Calculated properties

Compound & Case & Theory & Remark & ΔE relative to the wurtzite film [meV per formula unit] \\
\hline
Si-doped layered hexagonal AlN with charge-compensating cation vacancies (Si on 6.25%, vacancies on 2.08% of cation sites), layers held flat & lattice-matched in plane to wurtzite (0001), biaxially strained by -3%, one SQS supercell (Al44Si3N48) & r2SCAN meta-GGA & not checked against measurements & 636.7 \\
layered hexagonal (held flat) ZnO with Be on 8.33% of the cation sites & clamped to the wurtzite phase's (0001) plane at +2% biaxial strain, one quasi-random Zn44Be4O48 cell & DFT-LDA & not checked against measurements & 179.3 \\
layered hexagonal (held flat) GaN with Zn on 8.33% of the cation sites and Ti on 8.33% of the cation sites & clamped to the wurtzite phase's (0001) plane at -2% biaxial strain, one quasi-random Ga40Zn4Ti4N48 cell & DFT-LDA & not checked against measurements & 577.3 \\
GaN:Lu (33.3 cat%), layered hexagonal structure with the layers fixed flat & lattice-matched in plane to wurtzite (0001), biaxially strained by -1%, one SQS supercell (Ga32Lu16N48) & HSE06 on r2SCAN+rVV10 geometries & not checked against measurements & 406.7 \\
Zr-doped layered hexagonal Al0.75Sc0.25N with charge-compensating cation vacancies (Zr on 6.25%, vacancies on 2.08% of cation sites), layers held flat & lattice-matched in plane to wurtzite (0001), biaxially strained by +2%, one SQS supercell (Al32Sc12Zr3N48) & HSE06 on r2SCAN+rVV10 geometries & not checked against measurements & 100.6 \\
GaN:In (16.7 cat%), layered hexagonal structure with the layers fixed flat & lattice-matched in plane to wurtzite (0001), biaxially strained by -3%, one SQS supercell (Ga40In8N48) & DFT-LDA & not checked against measurements & 664.8 \\
(Ca, Ti) co-doped layered hexagonal AlN with 8.33% Ca and 8.33% Ti on the cation sites, layers held flat & lattice-matched in plane to wurtzite (0001), biaxially strained by -3%, one SQS supercell (Al40Ca4Ti4N48) & HSE06 on r2SCAN+rVV10 geometries & not checked against measurements & 607.0 \\
layered hexagonal (held flat) AlN with Zn on 8.33% of the cation sites and Hf on 8.33% of the cation sites & clamped to the wurtzite phase's (0001) plane at +1% biaxial strain, one quasi-random Al40Zn4Hf4N48 cell & r2SCAN meta-GGA & not checked against measurements & 296.8 \\
(Mg, Si) co-doped layered hexagonal AlN with 8.33% Mg and 8.33% Si on the cation sites, layers held flat & lattice-matched in plane to wurtzite (0001), biaxially strained by +1%, one SQS supercell (Al40Mg4Si4N48) & r2SCAN+rVV10 & not checked against measurements & 346.4 \\
layered hexagonal (held flat) AlN with Mg on 16.7% of the cation sites and Si on 16.7% of the cation sites & clamped to the wurtzite phase's (0001) plane at 0% biaxial strain, one quasi-random Al32Mg8Si8N48 cell & r2SCAN meta-GGA & not checked against measurements & 438.9 \\